Calculated properties

Within r2SCAN+rVV10//rev-vdW-DF2, dissociation of adsorbed C₂H₅ into C₂H₄* and H* on Al-terminated RuAl(100) (remark: not checked against measurements) is found to have a reaction energy for separately adsorbed reactants and products of 0.74 eV.